First-principles data

Within harmonic transition-state theory on optB88-vdW//rev-vdW-DF2, the reaction PtCl2(CO)2* → PtCl2(CO)* + CO* on Si-terminated PtSi(011) (axes b < a < c) precovered with 17.7 Pt per nm² (1.58 nm² surface supercell) (remark: the same calculation in rev-vdW-DF2 missed its lab check on clean surfaces' barriers; the surface itself rearranges; an adsorbed state may be short-lived; may be too fast, as any rise to the separated fragments isn't counted) is found to have a log₁₀ of the forward rate constant kf (s⁻¹) at 200 °C of 12.6, a log₁₀ of the forward rate constant kf (s⁻¹) at 300 °C of 12.7 and a log₁₀ of the forward rate constant kf (s⁻¹) at 400 °C of 12.7. A C atom (in a molecule with no bond to the surface; bonded to 3 C and Ir) of intact adsorbed (1,5-cyclooctadiene)(ethylcyclopentadienyl)iridium on α-cristobalite SiO2(101) with 4.9 single silanols per nm² (coverage 0.61 per nm²) was studied in HSE06 ΔSCF on r2SCAN+rVV10 geometries (remark: not checked against measurements), where its core-level C 1s binding-energy shift (relative to C bonded to 3 C and Ir in gaseous Ir(EtCp)(cod)) equals 0.22 eV. a lone Zn ad-atom on Ta(100) was studied in transition-state theory on PBEsol with r2SCAN+rVV10's prefactor (remark: the same calculation in r2SCAN+rVV10 missed its lab check on barriers), where its hop frequency per pathway in the easiest direction at 25 °C equals 30 s⁻¹, its hop frequency per pathway in the easiest direction at 100 °C equals 5500 s⁻¹, its hop frequency per pathway in the easiest direction at 250 °C equals 2.1e+06 s⁻¹ and its hop frequency per pathway in the easiest direction at 400 °C equals 5.5e+07 s⁻¹. gaseous Zr(OMe)4(OMe2) (name: (dimethyl ether)tetramethoxozirconium) was studied in ωB97M-V//ωB97X-D3(BJ), where its cation relaxation energy (E_relaxed − E_neutral geometry) equals -1.14 eV. A C atom (bonded to 3 H and Si) of intact adsorbed SiMe3Cl on AlN(0001) surface with three F atoms per four surface Al atoms (θ = 1.00 nm⁻²) was studied in HSE06 ΔSCF on r2SCAN+rVV10 geometries (remark: its lab check passed, but had no case like this; the slab has an unscreened polarization field; the slab's own field lowers the top's lines by roughly 0.55 eV against the substrate's; at best metastable, as a reacted form is lower; a bond of the surface opens), where its C 1s core-level binding energy (CLBE, from the surface's pre-adsorption vacuum level, aligned to one measured peak) equals 290.77 eV. Within r2SCAN+rVV10, Ca-Si co-doped wurtzite GaN with 8.33% Ca and 8.33% Si on the cation sites ((0001) epitaxial film, 0% biaxial strain, alloy modeled by one Ga40Ca4Si4N48 SQS) (remark: not checked against measurements) is found to have a clamped static relative permittivity perpendicular to the c axis of 10.08 and an εzz (static, z ∥ c) at constant strain of 11.01. Within r2SCAN+rVV10, single Ca atom on freestanding 1T-HfS2 monolayer with one S vacancy in the top S layer (landing site when arriving from above) (remark: this method missed its lab check) is found to have a vertical displacement from the sheet midplane, upward positive of 2.68 Å. the homogeneous gas-phase protolytic reaction between WH3Cl3 and H2 producing WH4Cl2 and HCl was studied in ωB97M-V//ωB97X-D3(BJ) (remark: this method missed its lab check on activation energies; a lower saddle may exist), where its 298 K activation enthalpy for the singlet channel measured from the separated-reactant asymptote equals 125.3 kJ/mol. Within r2SCAN molecular dynamics, one impact of a neutral 25 eV Ar atom on H-passivated Si(111) (one H per top Si) after 7.8 per nm² of H-to-F exchange (normal incidence, aimed 0.1 Å from the highest Si atom, on a line passing 0.10 Å from an F 1.6 Å above the top and 0.10 Å from an Si at the top, slab at 0 K, depths below the host's highest atom, negative above it) (remark: one trajectory, not a mean) is found to have a change in potential energy ΔU at t = 1.2 fs of -0.01 eV, a change in potential energy ΔU at t = 7.1 fs of 0.14 eV, a change in potential energy ΔU at t = 13 fs of 2.00 eV, a change in potential energy ΔU at t = 20.5 fs of 11.25 eV, a change in potential energy ΔU at t = 21.9 fs of 12.26 eV and a change in potential energy ΔU at t = 51.2 fs of 7.06 eV. Within r2SCAN with semicore states, an O atom (bonded to 3 Ga at 1.84 to 2.15 Å) in amorphous In-Ga-O with In:Ga = 1:5 (quenched, defect-free, sample ID 4) (remark: such values missed their lab check; a learned potential made the glass) is found to have an oxygen-17 quadrupolar coupling C_Q of 5.57 MHz. Within ωB97X-D3(BJ), the reactant complex of the gas-phase ligand exchange NiCl2 + SiH3N(CH3)2 → Ni(N(CH3)2)Cl + SiH3Cl (spin multiplicity 3) is found to have an entropy with respect to the infinitely separated reactants (298 K, 1 bar) of -161.2 J/(mol K), a Hirshfeld fragment charge (first reactant) of -0.23 e and an α minus β electron population on the first reactant's atoms of 1.90. oxygen interstitial close to the amorphous Al2O3/amorphous In3GaZn2O8 interface (a-In3GaZn2O8, 2.4 Å from interface 1, neighbours 2 Ga + 1 O at q = +2, 2 Ga + 1 Zn at q = -2) was studied in HISS (remark: one site in one model; the defect moves or rebonds away from this site; not converged with the cell's size; its depth differs with its charge; the same calculation in HSE06 missed its lab check), where its Hubbard U of the defect level, U_eff, with q = -1 as the middle charge state equals -1.66 eV. Nb on Zn's site in MgZn3Se4 [P-43m] (an ordered alloy) was studied in r2SCAN with HSE06 band edges (remark: a charge may not be stable), where its highest stable charge q equals 3 e. A Zr atom (in C4H12N2Zr; bonded to 2 N, and to 4 O of the surface) of the adsorbed product of the step O-H* + O-Zr(NMe2)3* → (O)2Zr(NMe2)2* + HNMe2 (earlier: Zr(NMe2)4 binds at O-H and loses NMe2 as HNMe2) on hydroxylated monoclinic ZrO2(-111), with 4.5 bridging OH per nm² (coverage 0.75 per nm²) was studied in HSE06 ΔSCF on r2SCAN+rVV10 geometries (remark: its lab check passed, but had no case like this; its calibration, in a metal, may not carry over; the product may have lower forms; less sure for a transition metal in a compound), where its Zr 3d5/2 core-level binding energy (CLBE, from the surface's pre-adsorption vacuum level, aligned to one measured peak) equals 185.15 eV. Within HSE, polar o-ZrO2 co-doped on the cation sublattice with La (12.5%) and W (6.25%) (stress-free, Zr26La4W2O64 SQS supercell, one configuration) is found to have a one third of the trace of the static dielectric tensor at fixed strain of 30.8, an εaa(0) at fixed strain, a being the long axis of 22.8, a b-axis static k value at fixed strain of 36.1 and a static dielectric tensor component ε33 at fixed strain, with 3 along the polar axis c of 33.6. A missing hafnium atom in ordered Hf0.5Zr0.5O2 [Pc, #7] (spin-polarized, total moment 1 μB at charge state -1 and 0 μB at charge state -2) was studied in HSE (remark: such energies were too low in their lab check), where its classical (Franck-Condon) emission energy for radiative electron capture at charge -1 equals 2.13 eV and its Franck-Condon photoionization energy for electron release from charge -2 equals 5.21 eV. Within rev-vdW-DF2, the band of the torsion of CH3 bonded to N (the 3rd highest in wavenumber of 3 such; one mode per cell) at the reacting site after the step SiMe2(NMe2)2 → SiMe2(NMe2)* + NMe2* on bare (-111) surface of monoclinic HfO2 (1.3 nm² supercell) (remark: not checked against measurements; the product may have lower forms; less sure, as it couples to atoms that were held) is found to have an IIR per cell (E ⊥ surface) of 1.1 km/mol. Within B3LYP-D4/C-PCM with no outer waters, aqueous [Sb(H3SiO4)2(OH)(H2O)] (seesaw, singlet, ligand bound by 2 O, protonated at O ×6; ligand, in any protonation state: silicate) is found to have a minimum Sb–O_ligand bond length of 2.020 Å, a longest Sb–O(L) distance of 2.047 Å, a Sb–O(hydroxide) bond distance of 2.034 Å and a length of the Sb–O(aqua) bond of 2.630 Å. SiH3Cl adsorbate on delta-Ni2Si(100) indexed with b < a < c, Ni termination, precovered with Si at 13.4 nm⁻² (1.05 nm² surface supercell) was studied in rev-vdW-DF2, where its Si–H bond length in the adsorbate equals 1.49 Å and its Si–Cl bond length in the adsorbate equals 2.08 Å. the OH adsorbate on the Ir(211) slab with a pre-existing adlayer of 1.6 Cp rings/nm² (1.82 nm² surface supercell) was studied in RPBE//rev-vdW-DF2 (remark: the same calculation in rev-vdW-DF2 missed its lab check on clean surfaces; the clean surface's cell may differ in width), where its adsorption energy penalty vs. the clean surface (positive = weaker binding) equals 0.11 eV. Within HSE06+D3(BJ), interstitial H near the interface of amorphous HfO2 on monolayer WSe2 (0.3 Å into the monolayer WSe2 from interface 2, bonded to 1 O at charge +1, bonded to 1 Se at charge -1) (remark: one site in one model; one charge is only metastable; includes a wider rearrangement of the stack; the defect moves or rebonds away from this site; its depth differs with its charge; this method missed its lab check; includes rebonding) is found to have a total mass-weighted displacement, +1/-1 of 9.3 amu^½ Å. Within r²SCAN, an O atom (bonded to 1 Ga and 2 Zn; 3.41 Å from the defect) at interstitial H (charge +1; as a hydroxyl; nearest metals Zn at 2.5 Å, Zn at 2.5 Å, Zn at 2.6 Å, Zn at 2.8 Å and Zn at 2.9 Å) in amorphous Ga-Zn-O with Ga:Zn = 1:5 (remark: not checked against measurements; a learned potential made the glass; includes a lasting rearrangement of the glass; without the cell's charged background, about 0.2 eV higher per unit of positive charge; with the core hole its sign may differ) is found to have an initial-state O 1s core-level shift (CLS) from the mean O binding energy in the defect-free film of -0.20 eV and a defect-induced initial-state shift in the O 1s binding energy of the same atom of -0.09 eV. Al(C2H5)3 adsorbed on Al-terminated θ-CuAl2(001) precovered with 1.1 iPr-amd per nm² (1.83 nm² cell, iPr-amd: N,N'-diisopropylacetamidinate) was studied in rev-vdW-DF2 (remark: the surface itself rearranges; the layer rearranges into a higher form than its reference, and a lower one may exist), where its minimum Al(ads)-Al(surf) bond distance equals 2.67 Å, its nearest-neighbour C_ads–Al_surf distance equals 2.29 Å, its longest intra-adsorbate Al-C bond length equals 2.16 Å and its longest C-C bond length in the adsorbate equals 1.54 Å. a Ga vacancy near the interface of SiO2 on polar Al0.25Ga0.75N (IF 1, metal-face (0001) Al0.25Ga0.75N against SiO2, depth 5.8 Å in Al0.25Ga0.75N, NN: 4 N) was studied in TASK (remark: one site in one model; a broken-symmetry spin state; the same calculation in HSE06 missed its lab check), where its E(0/-1) − EV, with EV of Al0.25Ga0.75N equals 0.47 eV. CH3CH(CH3)NCH(ads) → CH3C(CH3)NCH(ads) + H(ads) on Al-terminated NiAl(100) was studied in harmonic transition-state theory on r2SCAN+rVV10//rev-vdW-DF2 (remark: the same calculation in rev-vdW-DF2 missed its lab check on barriers), where its log₁₀ of the forward rate constant kf (s⁻¹) at 200 °C equals 2.7, its log₁₀ of the forward rate constant kf (s⁻¹) at 300 °C equals 4.5, its log₁₀ of the forward rate constant kf (s⁻¹) at 400 °C equals 5.7 and its log10 kb (s⁻¹ per site, unit coverages) at 300 °C equals 7.4. an intermediate of the gas-phase protolysis PtCl2(CO)2 + CH3C(O)OH → Pt(CH3C(O)O)Cl(CO)2 + HCl (total spin 0, its only reacting bonds being the reactant-side H-O and the product-side Pt-O) was studied in r2SCAN-D4//ωB97X-D3(BJ) (remark: not checked against measurements), where its ΔH_298 with respect to the isolated reactants equals 13.6 kJ/mol. Within LDA, wz-Zn0.67Mg0.33O alloyed with Se at an anion fraction of 4.17% (fully relaxed, single Zn32Mg16O46Se2 SQS, single domain) (remark: the same calculation in r2SCAN+rVV10 missed its lab check) is found to have a piezoelectric charge constant d33 of 15.8 pm/V, a piezoelectric charge constant d31 of -7.2 pm/V, a piezoelectric charge constant d15 of -11.6 pm/V and a d33,f of a substrate-clamped film along the c axis of 7.75 pm/V. Within r²SCAN, an interstitial Ir atom in densified a-SiO2 (+2 charge state, Fermi level at the middle of the gap, averaged over supercells using the most stable site in each) (remark: not checked against measurements; the glass is a bond-switching model) is found to have a heat of solution relative to bulk Ir of 7.19 eV and an incorporation energy relative to an isolated Ir atom of 0.08 eV. a bilayer of GaSe-type GaInS2 (S-Ga-In-S from the bottom) on SnS2 in AbC AccA stacking (registry given bottom first, anions in caps, strained to a shared lattice constant a) was studied in rev-vdW-DF2 (remark: not checked against measurements), where its distance from the top atomic plane of the lower layer to the bottom atomic plane of the upper layer equals 3.026 Å, its change in electrostatic potential from the bottom vacuum to the top vacuum equals -277.3 mV, its wavenumber of the rigid-layer shear mode equals 17.0 cm-1 and its layer-breathing mode (LBM) frequency for rigid layers equals 30.6 cm-1. Within r2SCAN+rVV10, wurtzite ZnO with substitutional Li on 4.17% of cations, charge-compensated by O vacancies on 2.08% of the O sublattice (cell relaxed to zero stress, single Zn46Li2O47 SQS, lowest-energy polarization inversion path found with no imposed uniformity, 48 f.u.) is found to have a volume per cation at the transition state of 23.90 Å³, a c/a ratio in the transition-state geometry of 1.601 and a calculated electronic band gap (at the transition state) of 1.20 eV. Within RPBE//rev-vdW-DF2, the reaction MoCp2Cl2* → Mo(cyclo[CCHCHCHCH])CpCl2* + H* on Mo(110) precovered with 14.3 Al per nm² (1.75 nm² cell) (remark: it binds differently on the clean surface) is found to have a difference in gas-referenced transition-state energy between the covered and clean surfaces (covered − clean) of 0.97 eV. H migration (outward) at ScSi(010) (Sc termination) (axes c < a < b, the most weakly bound atom of an adsorbed layer of 10.3 H atoms/nm² (6 per cell), with the others left on the surface, from its most stable site up to 2.15 Å deep to that on the surface, no tunneling) was studied in r2SCAN+rVV10 + harmonic transition-state theory on rescaled rev-vdW-DF2 geometries and vibrations (remark: not checked against measurements), where its log₁₀(k/s⁻¹) at 200 °C equals 8.4, its log₁₀(k/s⁻¹) at 300 °C equals 9.2 and its log₁₀(k/s⁻¹) at 400 °C equals 9.8.